| Compound | Space group | System | Theory | Remark | Result |
|---|---|---|---|---|---|
| ordered MgSe0.8Te0.2 | I-4m2 | - | DFT-PBEsol | - | mean electron mass 0.19 m_e |
| WTi | Pm-3m | +0.5% equibiaxial strain in (001) | DFT-PBEsol | without LO-TO splitting | top optical phonon 247 cm-1 |
| ordered Mg0.5Zn0.5O | P3m1 | P3m1 ordering, 17% unlike pairs | rigid-ion Morse (force field) | - | volume 12 Å³/atom |
| ordered Zr0.25Ti0.75Si0.75Ge0.25 | Pm | - | DFT-PBE | doubtful: it includes the strain energy of another functional's geometry | energy of formation -0.7 eV/atom |